First-principles data

| Crystal | Space group | Case | experiment | Theory | Remark | Result |
|---|---|---|---|---|---|---|
| FePd3(100) | #139 | t_film = 5.8 Å | bulk FePd3 (Pm-3m): band gap = 0 eV (a metal, no gap) | r2SCAN | - | calculated bandgap 0.00 eV |
| Hf2TaS3Te3 | #8 | nanosheet, number of layers: 1 | - | rVV10 | doubtful | E_vac − EF 4.75 eV |
| CaYPt2 | - | (110) film, about 10 Å thick (on the ordered crystal's own axes), with Sc for the outermost Ca | - | PBEsol | - | mean nearest-neighbour distance 2.759 Å; distance between the outermost atomic planes 8.254 Å; shortest interatomic distance between a substituted site and the remainder of the film 2.584 Å |
| IrPdGe2(100) | #31 | t_film = 7.3 Å | - | PBEsol | - | density of electronic states g(E) within roughly 0.2 eV on either side of the Fermi level 0.542 states/eV per atom |
| ZrCu2Ga(10-10) | #194 | t_film = 10.8 Å | - | HSE06 | - | E_vac − EF 3.47 eV |
| Zr8N7 | #12 | S_N (site 4 of 4), 1 of 14 replaced | - | PBEsol | - | density of electronic states g(E) within roughly 0.4 eV on either side of the Fermi level 0.362 states/eV per atom |
| SrRuPF | #129 | - | - | PET-MAD-S 1.6 (machine-learned potential) | - | G_VRH 45.20 GPa; Young's modulus (Voigt–Reuss–Hill average) 114.9 GPa; C11 176.1 GPa; C12 70.38 GPa; C13 51.00 GPa; C33 97.68 GPa |
| L11 PtCu | - | Cr_Cu, 1 of 16 replaced | - | r2SCAN | - | lattice parameter along the a axis 2.730 Å; c-axis lattice parameter 12.72 Å; average distance from the dopant site to its 12 nearest neighbors 2.705 Å; relative variation of the volume per atom 0.549 % |
| BaRh2In | - | slab model of the (10-10) surface, film thickness ~12 Å, plane indexed on the ordered lattice | - | HSE06 | - | calculated bandgap 0.00 eV |
| MgZn3Sn2O8 | #12 | S_O (next to 1 Mg, 2 Sn and 1 Zn), 1 of 16 replaced | - | HSE06 | doubtful: it includes the strain energy of another functional's geometry | energy of substitution 3.21 eV |
| Hf2TiPd4As4 | #6 | - | - | r2SCAN | - | lattice parameter along the a axis 6.491 Å; unit cell dimension b 3.861 Å; c-axis lattice parameter 7.662 Å |
| Mn2RhAuSb2 | #115 | - | - | LAK | doubtful: the cell and its end members may not have kept one structure | excess enthalpy over a mechanical mixture of F-43m MnRhSb and F-43m MnAuSb -52.7 meV/atom |
| EuCrO3 | - | slab model of the (001) surface, ~8 Å thick, outermost O replaced by S | - | HSE06 | - | ionization potential 6.55 eV |
| CaMgLa2 | P4mm | (110) surface, 5.2 Å film | - | r2SCAN | - | E_vac − EF 2.70 eV |
| Co2NiAl3(11-20) | #156 | t_film = 8.1 Å | - | PET-OMat-S (machine-learned potential) | - | specific surface energy 1.52 J/m2 |
| BaMg4Ge3 | #123 | neutral Ba_i, vs. pure elements, 32 atoms/cell | - | optB86b-vdW | doubtful: it includes the strain energy of another functional's geometry | defect formation energy 1.99 eV |